amorphous HfO2 with 6.7 OH/nm², reaction O-H* + Y(MeCp)3 → O-Y(MeCp)2* + MeCpH (Y(MeCp)3 = tris(methylcyclopentadienyl)yttrium) at a full inhibitor layer of butanethiol (bound by BuSH + OH* → C4H9S* + H2O; 3.3 per nm²), slab cell with a surface area of 1.19 nm² by ωB97M-V//r2SCAN+rVV10 (remark: not checked against measurements; a surface atom is drawn up, over an unknown barrier; one patch of a glass that a learned potential made; the separated products may be too high) => reaction energy (from the separated reactants to the separated products) 0.17 eV
clean W(110) surface, reaction [C4H9S]* + WF6 → F* + [C4H9S]WF5* at a full inhibitor layer of butanethiol (bound by BuSH → C4H9S* + ½ H2; 6.1 per nm²), less one molecule per cell,, slab cell with a surface area of 1.48 nm² by r2SCAN+rVV10 (remark: not checked against measurements; from a constrained structure, not a true saddle; the reference layer relaxed to a lower form) => transition-state energy (relative to the separated reactants) -1.48 eV, activation barrier (from the adsorbed state) 0.49 eV
pristine TiN(100), inhibitor layer of phenylphosphonic acid (bound by PhPO3H2 → PC6H6O3* + ½ H2), surface cell area 1.78 nm², 0.6 molecules nm⁻² by r2SCAN+rVV10 (remark: its electronic state is in doubt) => mean length of the O-Ti bonds to the surface 2.10 Å, mean Bader charge of a molecule's largest adsorbed fragment -0.82 e, change in the cell's dipole moment from the uninhibited surface (positive if its positive end points outward) -0.03 e Å
methyl-functionalized amorphous SiO2 (model of SiOCH) with 2.8 Si-CH3/nm² and 1.4 OH/nm², reaction C10H23Si* + H2 → C10H24Si + H* at a full inhibitor layer of (dimethylamino)dimethyl(octyl)silane (bound by SiMe2(nOct)(NMe2) + H* → SiC10H23* + C2H7N; 0.7 per nm²), slab cell with a surface area of 1.45 nm² by optB88-vdW//r2SCAN+rVV10 (remark: r2SCAN+rVV10 missed its lab check on layers' densities and losses; one patch of a glass that a learned potential made; the slab may have a lower form) => reaction energy (from the separated reactants to the adsorbed products) 0.83 eV, reaction energy (from the separated reactants to the separated products) 2.02 eV, desorption energy of the gaseous product 1.19 eV